Calculated properties

At the a collision-limit estimate on r²SCAN-D4//PBE0-D3(BJ) with Lindemann falloff level, the gas-phase reaction SiBr2(CH3)2 → SiBr(CH3)2 + Br (remark: not checked against measurements) shows a log10(k_max / s⁻¹) at 300 °C in 100 Pa N2, with k_max an upper bound on the rate constant of -18.4. At the a collision-limit estimate on PBE0-D3(BJ) with Lindemann falloff level, the gas-phase reaction IrCl(CO)3 → Ir(CO)3 + Cl (remark: not checked against measurements) shows a log10(k_max / s⁻¹) at 300 °C in 100 Pa N2, with k_max an upper bound on the rate constant of -17.5. At the a collision-limit estimate on PBE0-D3(BJ) with Lindemann falloff level, the gas-phase reaction Al(CH3CH(CH2)CH3)2F → Al(CH3CH(CH2)CH3)F + CH3CH(CH2)CH3 (remark: not checked against measurements) shows a log10(k_max / s⁻¹) at 300 °C in 100 Pa N2, with k_max an upper bound on the rate constant of -8.0. According to a collision-limit estimate on r²SCAN-D4//PBE0-D3(BJ) with Lindemann falloff, the gas-phase reaction Al(MeCp)Cl2 → AlCl2 + MeCp (remark: not checked against measurements) has a log10(k_max / s⁻¹) at 300 °C in 100 Pa N2, with k_max an upper bound on the rate constant of -8.6. At the a collision-limit estimate on ωB97M-V//PBE0-D3(BJ) with Lindemann falloff level, the gas-phase reaction CuI → Cu + I (remark: not checked against measurements) shows a log10(k_max / s⁻¹) at 300 °C in 100 Pa N2, with k_max an upper bound on the rate constant of -17.5. At the a collision-limit estimate on ωB97M-V//PBE0-D3(BJ) with Lindemann falloff level, the gas-phase reaction Ru(tmm)(CO)3 → Ru(tmm)(CO)2 + CO (tmm: trimethylenemethane) (remark: not checked against measurements) shows a log10(k_max / s⁻¹) at 300 °C in 100 Pa N2, with k_max an upper bound on the rate constant of 2.4. At the a collision-limit estimate on ωB97M-V//PBE0-D3(BJ) with Lindemann falloff level, the gas-phase reaction SiCl3N(CH3)2 → SiCl3N(CH2)(CH3) + H (remark: not checked against measurements) shows a log10(k_max / s⁻¹) at 300 °C in 100 Pa N2, with k_max an upper bound on the rate constant of -17.9. At the a collision-limit estimate on CCSD(T)//PBE0-D3(BJ) with Lindemann falloff level, the gas-phase reaction N2H4 → 2 NH2 (remark: not checked against measurements) shows a log10(k_max / s⁻¹) at 300 °C in 100 Pa N2, with k_max an upper bound on the rate constant of -10.7.